[HSE06 on r²SCAN geometries] a-InGaZnO4 at a low density of 5.53 g/cm³, In atom (neighbours O at 2.08, 2.09, 2.17, 2.18 and 2.23 Å; nearest metal Ga at 2.96 Å; 4.73 Å from the defect) at an O vacancy with one H 3.2 Å away (charge 0; as H on metal; the missing O was bonded to 3 In and 1 Ga; the metals nearest to the vacant site are In at 1.9 Å, Zn at 2.1 Å, In at 2.3 Å, Ga at 3.0 Å and Ga at 3.5 Å) (remark: a learned potential made the glass; this form is never the stable one in HSE06): net s spin on the atom (in its PAW sphere) = 0.004 electrons, net p spin on the atom (in its PAW sphere) = 0.001 electrons, net d spin on the atom (in its PAW sphere) = 0.000 electrons